Simulation summary

Formula	Space group	System	Method	Remark	Substitutional energy [eV]
cubic Hf3N4	I-43d	Bi substituting for Hf, 1 in 12	r2SCAN	doubtful	8.35
SnGe3SeTe3	Pm, No. 6	Sn-site In, 1 out of 4	PET-OMat-S (machine-learned potential)	-	-0.05
AuKRbP	Ama2, No. 40	P-site Si, 1 out of 8	PBEsol	-	1.59
BaMg2Ga6	Immm	K substituting for Ba, 1 in 4	PBEsol	-	1.43
Nb2SrBa3O9	P-3m1, No. 164	Nb-site Sn, 1 out of 4	r2SCAN+D3(BJ)-ATM	-	6.41
Ga5As3Te3	Pmm2, No. 25	Ga-site Cd (next to 3 As and 1 Te), 1 out of 15	HSE06	doubtful: it includes the strain energy of another functional's geometry	0.59
CaGe2O5	P-1	W substituting for Ge (site 2 of 3), 1 in 12	r2SCAN	-	0.08
Ti5Te4	I4/m	Li substituting for Ti (7-fold site), 1 in 15	PBEsol	-	0.38